Computed values

Sn2S3 in C2/m by HISS+SOC => computed band gap 0.00 eV [experiment: Sn2S3 (Pnma): band gap 1.1 eV]
Mg2AlGa3O8 in R-3m, +4.5% shear strain between [11-20] and [1-100] by r²SCAN+D4 => computed band gap 4.30 eV
monoclinic Cl2Cs2F4Ti in C2/m, No. 12 by HSE06 hybrid DFT => computed band gap 5.04 eV
orthorhombic CaCs2Se2 in Ibam, No. 72 by revTPSS => computed band gap 2.55 eV
SrO in P42/mnm, on the lattice of BaO by DFT (PBEsol) => computed band gap 2.02 eV [experiment: unstrained SrO (Fm-3m): band gap 5.8 eV]
rhombohedral Cd2S5SeZn4 in R3m, No. 160 by DFT (PBEsol) => computed band gap 1.22 eV
SrHfO3 in Cmcm, +1.5% biaxial strain in the (010) plane by DD-r²SCANH => computed band gap 6.61 eV [experiment: unstrained SrHfO3 (cubic perovskite, Pm-3m): band gap 6.1 eV]
YTiMoIr2 in I-4m2 by HSE12 => computed band gap 0.00 eV